crystal; system; theory; remark; result
acac/Mo(110); 1.75 nm² cell, acac: acetylacetonate; r2SCAN+rVV10//rev-vdW-DF2; "not checked against measurements; a forced packing, past saturation"; "average formation energy per adsorbate at a coverage of 3.4 nm⁻², relative to gas-phase CH4, H2O and H2 3.30 eV; average formation energy per adsorbate at a coverage of 4.0 nm⁻², relative to gas-phase CH4, H2O and H2 3.83 eV; average formation energy per adsorbate at a coverage of 4.6 nm⁻², relative to gas-phase CH4, H2O and H2 4.39 eV"
an adlayer of CHC on Si-terminated C49-TiSi2(021) (axes a < c < b); 1.36 nm² cell; RPBE//rev-vdW-DF2; not checked against measurements; "average formation energy per adsorbate with respect to CH4 and H2 gases, 0.7 adsorbates/nm² 3.30 eV; average formation energy per adsorbate with respect to CH4 and H2 gases, 3.7 adsorbates/nm² 3.38 eV"
an adlayer of atomic Mo on Si-terminated hexagonal MoSi2(10-11); 1.07 nm² cell; optB88-vdW//rev-vdW-DF2; "not checked against measurements; the surface itself rearranges; at best metastable in rev-vdW-DF2; lies above a mixture of thinner and denser layers in rev-vdW-DF2; may be far too high, as forms that rebuild the surface were set aside"; "mean formation energy per adsorbate at 11.2 per nm², against Mo(s) 0.75 eV; mean formation energy per adsorbate at 13.1 per nm², against Mo(s) 0.73 eV"
NH2 adlayer on the Co/Si-terminated CoSi2(110) surface; slab area 1.21 × 10⁻¹⁴ cm² per cell; RPBE//rev-vdW-DF2; "not checked against measurements; the surface itself rearranges; at best metastable in rev-vdW-DF2; a forced packing, past saturation"; average formation energy per adsorbate with respect to NH3 and H2 gases, 14.8 adsorbates/nm² 0.60 eV
CH3C overlayer on Rh(111); slab area 1.01 × 10⁻¹⁴ cm² per cell; RPBE//rev-vdW-DF2; -; "average formation energy per adsorbate with respect to CH4 and H2 gases, 1.0 adsorbates/nm² 1.55 eV; average formation energy per adsorbate with respect to CH4 and H2 gases, 4.0 adsorbates/nm² 1.61 eV; average formation energy per adsorbate with respect to CH4 and H2 gases, 5.0 adsorbates/nm² 1.65 eV; average formation energy per adsorbate with respect to CH4 and H2 gases, 6.0 adsorbates/nm² 1.69 eV; average formation energy per adsorbate with respect to CH4 and H2 gases, 7.0 adsorbates/nm² 1.76 eV; average formation energy per adsorbate with respect to CH4 and H2 gases, 7.9 adsorbates/nm² 1.84 eV"